monoclinic (P21/c) ZrO2 with Si on 6.25% of the cation sites and uncompensated vacancies on 1.56% of the O sites, stress-free, one quasi-random Zr30Si2O63 cell by DFT-HSE06 (remark: not checked against measurements) -> mean strain-clamped static permittivity, electronic plus ionic 19.0, average high-frequency dielectric constant ε∞ 4.51, smallest principal component of the clamped static dielectric tensor 16.3, intermediate principal static dielectric constant (strain-clamped) 19.3, maximum principal value of the clamped static dielectric tensor (constant strain) 21.3
(331)/(5 5 11) asymmetric tilt interface between two fcc Rh grains in the Σ3 misorientation about [1-10] by LAK + Landauer transport (remark: the same calculation in r2SCAN missed its lab check) -> resistance–area product (RA) 0.184 fΩ m², R̄ (incident from (331) grain) 29.4 %, R̄ (incident from (5 5 11) grain) 30.5 %, areal Landauer conductance 1.632 ×10¹⁵ S/m²
aqueous half-reaction [VOCl2(OH)(H2O)2] + H⁺ + e⁻ ⇌ [VOCl2(H2O)3] by r2SCAN-D4/SMD//B3LYP-D4 with no outer waters (remark: the same calculation in ωB97M-V/SMD missed its lab check; the method's mean absolute error on like measurements is 0.26 V) -> standard reduction potential E° versus the standard hydrogen electrode 0.71 V
V_O near the Si₂N₂O/Si(001) interface, a-Si₂N₂O side, 0.5 Å from interface 2, site with 2 Si nearest neighbors by HISS (remark: one site in one model; shallow levels aren't counted) -> stable charge state throughout the Si band gap 0.00 e
free-standing (100) slab of polar orthorhombic (Pca21) HfO₂ with 6 cation layers, polarization along c, H₂O adsorbed on both sides, 1 per side per 25 Å² surface cell by r2SCAN+rVV10 (remark: not checked against measurements) -> ⟨q_Bader⟩ of cations in cation layer 1 (surface layer = 1, average of both faces) 2.64 e, ⟨q_Bader⟩ of cations in cation layer 2 (surface layer = 1, average of both faces) 2.66 e, ⟨q_Bader⟩ of cations in cation layer 3 (surface layer = 1, average of both faces) 2.66 e
Si vacancy near the interface of SiO2 on the polar faces of 4H-SiC (model 4), in 4H-SiC, 3.8 Å from C-face SiO₂/4H-SiC(000-1) interface 2, site coordinated by 4 C by DFT-HSE06 (remark: one site in one model) -> M_tot (spin) for charge state -2 2 μB, nearest C–C spacing across the vacancy for q = -2 3.32 Å, largest atomic Hirshfeld spin population, on C, charge state -2 0.55 μB
the gas-phase reaction GaH3 + NH3 → GaH2(NH2) + H2 by ωB97M(2)//PBE0-D3(BJ) (remark: not checked against measurements; the barrier from the reactants' complex may be much higher) -> ΔH^‡ at 298 K for one step, referenced to isolated reactants 65.1 kJ/mol
4-atom Ir nanocluster on adsorbate-free beta-Si₃N₄(0001), lowest-energy structure found, unreacted with the surface by r2SCAN+rVV10 (remark: this method missed its lab check; the surface is metastable, as it has a lower form) -> Eb/n relative to isolated adatoms (positive = attractive) 0.27 eV, energy cost of splitting off one atom as an isolated adatom -0.36 eV, ΔE per atom relative to bulk metal 1.31 eV, average energy per atom needed to remove all atoms of the cluster from the surface to vacuum as free atoms 6.27 eV, energy required to break up into separate 2- and 2-atom clusters on the surface -0.45 eV
electron-impact ion-pair formation from gas-phase ZnCl₂(PH₃) producing ZnCl₂⁻ and PH₃⁺ by PBE0-D3(BJ)//ωB97X-D3(BJ) (remark: not checked against measurements) -> thermodynamic energy threshold E_thr at 0 K 9.04 eV
quartz (silicon(IV) oxide) in P3₂21, Feᵢ center, N↑ − N↓ equivalent to 4 μB at q = +2 and 3 μB at q = +1 by HISS (remark: a real capture probably passes through an excited state; one vibration describes it poorly; such barriers missed their lab check, and real ones can be far lower) -> Marcus barrier height for electron trapping at the defect with charge +2 2.50 eV, Eb (Marcus), hole capture, q = +1 2.21 eV
N_Al in γ-TiAl(110) (Al termination, depth 5.5 Å), nitrogen sits off-site in the relaxed structure, indices in the four-atom cell basis by rev-vdW-DF2 -> height of N relative to the top atomic plane of the clean surface -5.52 Å, Δr(N) relative to the lattice site 2.16 Å, shortest d(N–Al) 1.97 Å, shortest d(N–Ti) 2.01 Å, Bader charge on N -1.91 e, maximum host-atom displacement Δr_max 0.07 Å
H_i in a-In-Zn-O (In:Zn = 1:2) by DD-PBE0 (remark: a learned potential made the glass; leaves out levels buried in the valence band; some of its traps are shallow in r2SCAN, and may ionise in a larger cell) -> site-to-site standard deviation of the filled Kohn-Sham H level, q = -1 0.26 eV
bond-breaking step that turns adsorbed CNH₂ into adsorbed CNH plus hydrogen adatom on Co/Si-terminated CoSi(100) by rev-vdW-DF2 -> N–H distance in the transition state, breaking bond 1.36 Å, rigid-slab imaginary frequency at the first-order saddle point, given as a positive number 1237 cm-1, net atomic Bader charges summed over the adsorbate in the transition state -0.20 e, E_ZPE(TS) − E_ZPE(IS) -0.24 eV
gaseous MoOCl4⁻, doublet, anion of: tetrachlorooxomolybdenum by ωB97X-D3(BJ) -> Hirshfeld partial charge on molybdenum 0.64 e, Hirshfeld partial charge on oxygen -0.30 e, Hirshfeld atomic charge of each Cl -0.33 e, Hirshfeld spin on Mo 0.85, Hirshfeld spin on O -0.04, Hirshfeld atomic spin population of each Cl 0.05
a-SiC:H (42 at.% H, Si₄₀C₄₄H₆₀), reaction Si-CH3 + H2 → Si-H + CH4 of one molecule with one Si-CH3 bond, at one 1.89 Å bond picked for a low transition state, with the attacked Si bonded to 3 C and 1 Si, and the leaving C to 3 H and 1 Si at angles of 107°, 107° and 119° to the bond by r2SCAN on r2SCAN+rVV10 geometries (remark: the same calculation in r2SCAN+rVV10 missed its lab check on reaction energies; the glass is a bond-switching model) -> energy of reaction (referenced to the free gas and pristine glass, with the byproduct desorbed to the gas phase, negative when favorable) -0.59 eV
tetragonal zirconium(IV) oxide, Al_Zr center by r2SCAN with HSE06 band edges (remark: this method missed its lab check on levels) -> zero-phonon line for electron capture in charge state 0 4.70 eV, lattice reorganization energy λ (e⁻ capture, initial q = 0) 1.78 eV, mean phonon energy ħω for electron capture at q = 0 51 meV, lower bound on the electron–phonon coupling strength (Huang–Rhys S) for electron capture at defect charge 0 35.1, classical NMP barrier (e⁻ capture, initial charge state 0) 1.19 eV, emission linewidth at room temperature for electron capture by the 0 charge state 0.82 eV
Hf₀.₇₅Zr₀.₂₅O₂ in space group Pca2₁ (No. 29), σ = 0, Hf₂₄Zr₈O₆₄ SQS (one configuration), homogeneous P reversal through P4_2/nmc by HSE06 on r2SCAN+rVV10 geometries (remark: not checked against measurements) -> polarization switching barrier 69.7 meV per formula unit
amorphous InGaZnO₄, O atom (neighbours Ga at 1.84 Å (which has 4 O), Zn at 1.95 Å (4 O), In at 2.12 Å (4 O); 3.2 Å from the defect) at an O vacancy (charge +1; the missing O was bonded to 1 In and 3 Zn; nearest metals Zn at 2.0 Å, In at 2.1 Å, Zn at 2.2 Å, Zn at 2.5 Å and Zn at 3.4 Å) by LAK on r2SCAN geometries (remark: a learned potential made the glass; it may ionize in a larger cell; this form is never the stable one in HSE06) -> spin-up minus spin-down s-electron count in the atomic PAW sphere 0.006 electrons, p spin population ρp inside the atom's PAW sphere 0.052 electrons
O vacancy near the amorphous Al₂O₃/amorphous InGaZn₄O₇ interface, 0.2 Å deep in the a-Al₂O₃ layer measured from interface 1, bonded to 1 Al, 1 Ga and 2 Zn by TASK (remark: one site in one model; one charge is only metastable; a nearby site is lower; a lower state of another sort isn't counted; not converged with the cell's size; a lower structure may be missing; the same calculation in HSE06 missed its lab check) -> thermodynamic charge-state transition energy (+2/+1) measured from the valence band top of amorphous InGaZn₄O₇ 2.36 eV
the reaction MoCp(NO)* → Mo(NO)* + (Cp)* on Mo(321) by harmonic transition-state theory on optB88-vdW//rev-vdW-DF2 (remark: the same calculation in rev-vdW-DF2 missed its lab check on barriers; a ligand is bound by another atom than usual; DFT didn't follow the whole path) -> log10 of the reverse rate coefficient in s⁻¹ per surface site at 300 °C, for unit coverages of the reacting species 2.6
the gas-phase dissociative electron attachment e⁻ + CF3CH2OH → CF3CHOH + H⁻, parent molecule: 2,2,2-trifluoroethanol by B2GP-PLYP-D3(BJ)//ωB97X-D3(BJ) (remark: not checked against measurements) -> thermodynamic energy threshold E_thr at 0 K 3.48 eV
amorphous In-Ga-Zn-O (In:Ga:Zn = 10:1:1), In atom (neighbours O at 2.00, 2.10, 2.20, 2.22 and 2.30 Å; nearest metal In at 3.18 Å; 2.34 Å from the defect) at an O vacancy (charge +1; the missing O was bonded to 3 In and 1 Ga; nearest metals Ga at 1.9 Å, In at 2.3 Å, In at 2.5 Å, In at 2.8 Å and In at 3.5 Å) by LAK on r2SCAN geometries (remark: not checked against measurements; a learned potential made the glass; the isotropic part lacks core polarization; this form is never the stable one in HSE06) -> a_iso(¹¹⁵In) 91.0 MHz, smallest-magnitude eigenvalue of the In-115 hyperfine matrix 68.0 MHz, ¹¹⁵In hyperfine coupling tensor principal component (intermediate in magnitude) 72.0 MHz, principal ¹¹⁵In hyperfine coupling constant of greatest magnitude 134 MHz
amorphous In-Ga-Zn oxide (In:Ga:Zn = 5:1:3), O atom (neighbours Ga at 1.89 Å (which has 4 O), Zn at 2.02 Å (4 O), In at 2.24 Å (6 O), In at 2.35 Å (5 O); 3.54 Å from the defect) at an O vacancy holding one H (charge +1; as H on metal; the missing O was bonded to 3 In and 1 Zn; nearest metals Zn at 1.6 Å, In at 2.1 Å, In at 2.6 Å, Zn at 3.0 Å and In at 3.0 Å) by LAK on r2SCAN geometries (remark: such values missed their lab check; a learned potential made the glass; the sign means little, as η is near 1) -> ¹⁷O NMR quadrupolar coupling parameter C_Q 1.24 MHz, ηQ 0.61
dissociation of RuF₂(CO)₄ into RuF(CO)₄ and F in the gas phase by r2SCAN-D4//ωB97X-D3(BJ) (remark: not checked against measurements) -> bond strength (BDE, 0 K) 3.95 eV
bond scission of adsorbed SiH₂Cl that gives SiH₂* and Cl* on nickel (111) by rev-vdW-DF2 -> Si–Cl distance in the transition state, breaking bond 2.42 Å, rigid-slab imaginary frequency at the first-order saddle point, given as a positive number 89 cm-1, net atomic Bader charges summed over the adsorbate in the transition state 0.04 e, E_ZPE(TS) − E_ZPE(IS) 0.03 eV
germanium in P6₃/mmc, substitutional S on the Ge site at the I3 (T2) (0001) stacking fault, in the q = 0 charge state by HSE06 on r2SCAN geometries (VASP) (remark: not checked against measurements; a lower structure may be missing) -> segregation energy at the site closest to the fault plane (negative = bound) -0.110 eV
RuSi in Pm-3m, interstitial Ru by DFT-r2SCAN (remark: a host atom left its site as it relaxed) -> ΔV_rel, 216-site supercell 28.8 Å³, d_min(defect–Si) 2.17 Å, Q_Bader(Ru), defect atom -1.20 e
amorphous In-Ga oxide (In:Ga = 1:5), H atom (of a hydroxyl; nearest O at 1.004 and 1.58 Å; its O has Ga at 1.88 Å (which has 5 O), Ga at 1.95 Å (6 O)) at interstitial H (charge -1; as a hydroxyl; nearest metals Ga at 2.3 Å, Ga at 2.4 Å, In at 2.6 Å, Ga at 2.8 Å and Ga at 3.0 Å) by LAK on r2SCAN geometries (remark: such values missed their lab check, which had only other elements; a learned potential made the glass; metals trap two of the electrons, and in HSE06 such forms are almost never as stable as charge +1) -> nuclear quadrupole coupling constant C_Q of ²H 0.174 MHz, ηQ 0.09
OH-terminated amorphous Al₂O₃ (7.2 OH nm⁻²), reaction Mo(CO)6 → Mo(CO)5* + CO at a full inhibitor layer of ethanol (bound by EtOH + OH* → C2H5O* + H2O; 5.4 per nm²), less one molecule per cell,, in-plane cell area 1.11 nm² by ωB97M-V//r2SCAN+rVV10 (remark: not checked against measurements; one patch of a glass that a learned potential made; the separated products may be too high; the slab has a lower form) -> overall reaction energy, separated reactants to separated products 2.02 eV
gas-phase reaction ZnCl(OPh) → ZnCl + OPh by CCSD(T)//PBE0-D3(BJ) (remark: not checked against measurements) -> bond dissociation energy at 298 K (as an enthalpy) 301.9 kJ/mol
amorphous In-Ga-Zn-O (In:Ga:Zn = 1:3:6), O atom (bonded to 1 In and 3 Zn; 2.99 Å from the defect) at an O vacancy holding one H (charge -1; as H on metal; the missing O was bonded to 1 Ga and 3 Zn; nearest metals Zn at 1.4 Å, Zn at 1.4 Å, Zn at 1.6 Å, Zn at 3.4 Å and Zn at 3.4 Å) by LAK on r2SCAN geometries (remark: such values missed their lab check; a learned potential made the glass; metals trap two of the electrons, and in HSE06 such forms are almost never as stable as charge +1; the sign means little, as η is near 1) -> ¹⁷O NMR quadrupolar coupling parameter C_Q -1.78 MHz
amorphous In-Ga oxide (In:Ga = 1:1), In atom (bonded to 6 O; 2.70 Å from the defect) at interstitial H (charge -1; as a hydroxyl; nearest metals Ga at 2.4 Å, Ga at 2.5 Å, In at 2.7 Å, In at 2.7 Å and Ga at 2.7 Å) by HSE06 on r2SCAN geometries (remark: such values missed their lab check, which had only other elements; a learned potential made the glass; metals trap two of the electrons, and in HSE06 such forms are almost never as stable as charge +1; includes a lasting rearrangement of the glass) -> nuclear quadrupole interaction constant C_Q(¹¹⁵In) -385 MHz